{"compound": "Fe5Co4Al", "space_group": "R3m", "method": "r²SCAN", "density [g/cm³]": 7.90, "energy above the convex hull of competing phases [meV/atom]": 14, "cohesive energy per atom [eV per atom]": 4.82, "N(EF) [per eV per atom]": 0.47}
{"compound": "CaGa2Al2Ti5N10", "space_group": "P3m1", "method": "r²SCAN", "volume [Å^3/atom]": 10.4}
{"compound": "ScNb4C4N", "space_group": "P3m1", "method": "isotropic Eliashberg theory in r²SCAN", "isotropic Eliashberg Tc [K]": 16.0}
{"compound": "Ta5CN4", "space_group": "Amm2", "method": "r²SCAN", "transport spin polarisation Pt (negative for minority spin) [%]": 0.00, "ωp,min over all directions [eV]": 2.49, "maximum plasma frequency over all directions [eV]": 4.15, "ρ0λ [10⁻¹⁶ Ω m²]": 16.6, "ρλ along the best axis [10⁻¹⁶ Ω m²]": 11.9, "resistivity × electron MFP, worst axis [10⁻¹⁶ Ω m²]": 26.6}
{"compound": "BiSnSe3", "space_group": "P21/m", "method": "r²SCAN+rVV10", "bulk elastic modulus [GPa]": 36}
{"compound": "Ge2ON2", "space_group": "Amm2", "method": "r²SCAN", "rigidity modulus [GPa]": 49, "modulus of elasticity in tension [GPa]": 129}
{"compound": "Sr5W3O14", "space_group": "P21/c", "method": "r²SCAN+U", "volume [Å^3/atom]": 14.0}
{"compound": "Tl3InTeSe3", "space_group": "Cm", "method": "r²SCAN+rVV10", "rigidity modulus [GPa]": 15, "modulus of elasticity in tension [GPa]": 38}
{"compound": "CuSnF6", "space_group": "P-1", "method": "r²SCAN+U", "ΔEf [eV per atom]": -2.41}
{"compound": "Pd6Te5Se", "space_group": "P-62m", "system": "spin-orbit: if heavy", "method": "Eliashberg theory (on r²SCAN's linear response, with PBEsol's spin-orbit correction)", "intrinsic coherence length ξ0 (r²SCAN, SOC-corrected where applicable) [nm]": 81, "relative spread of the superconducting gap over the Fermi surface (r2SCAN, with any SOC correction) [%]": 30, "λ⟨ω²⟩ (r2SCAN, with any SOC correction) [meV²]": 96}
{"compound": "Au2Be", "space_group": "Pnnm", "system": "(100) surface", "method": "r²SCAN", "remark": "perhaps lowered by a distortion", "surface energy per unit area [J/m^2]": 0.85}
{"compound": "bcc quicksilver", "method": "r²SCAN", "ΔEf [eV per atom]": -0.01}
{"compound": "AgCuO2", "space_group": "C2/m", "method": "r²SCAN+U", "rigidity modulus [GPa]": 19, "modulus of elasticity in tension [GPa]": 51}
{"compound": "WMoS4", "space_group": "R-3m", "method": "r²SCAN+rVV10", "volume [Å^3/atom]": 18.2}
{"compound": "BiReO4", "space_group": "Cmcm", "method": "r²SCAN, intrinsic part, bands filled at 300 K", "spin Hall conductivity (r2SCAN) [ħ/e S/cm]": -18, "r2SCAN spin Hall conductivity with spin polarization parallel to the spin current [ħ/e S/cm]": 32}
{"compound": "antiperovskite YPd3B", "method": "r²SCAN", "rigidity modulus [GPa]": 17, "modulus of elasticity in tension [GPa]": 49}